{"compound": "Sc(CH3NC(CH3)NCH2)(Me-amd) adsorbed on Al/Sc-terminated Al3Sc(111)", "system": "Me-amd: N,N'-dimethylacetamidinate", "method": "rev-vdW-DF2", "d(Sc_ads–Al_surf), shortest [Å]": 2.90, "shortest bond between an Sc atom of the adsorbate and an Sc atom of the surface [Å]": 3.26, "d(C_ads–Al_surf), shortest [Å]": 2.22, "d(C_ads–Sc_surf), shortest [Å]": 2.52, "d(N_ads–Sc_surf), shortest [Å]": 2.17, "d_max(Sc-N) within the adsorbate [Å]": 2.38}